Computed values

α-quartz SiO2(0001), fully dehydroxylated, Si–O–Si bridged, etch step (*O)2SiF2 + HF(g) + NH3(g) → (*O)SiF3 + *OH + NH3(g) (HF breaking the Si-O back bond, with NH3 as the proton's relay; once the site has reacted with 2 HF), periodic slab with a lateral area of 1.44 nm² | rev-vdW-DF2//r2SCAN+rVV10 (remark: not checked against measurements) | energy of co-adsorption of both molecules prior to reaction (exothermic negative) -1.07 eV | E_rxn (non-interacting products minus non-interacting reactants) -0.32 eV | energy of the separated products relative to the separated reactants for the best site found -0.55 eV | relative energy of the adsorbed product state (separated reactants = 0) -1.12 eV
β-Si3N4(10-10) with a mixed termination of 4.5 NH2 nm⁻² and 4.5 NH nm⁻², etch step (*N)2SiF2 + HF(g) + HF(g) → (*N)SiF3 + *NH + HF(g) (HF breaking the Si-N back bond, with a second HF as the proton's relay; once the site has reacted with 1 HF), periodic slab with a lateral area of 1.32 nm² | RPBE//r2SCAN+rVV10 (remark: not checked against measurements; a proton is already shared or passed in the adsorbed state) | energy of co-adsorption of both molecules prior to reaction (exothermic negative) -1.12 eV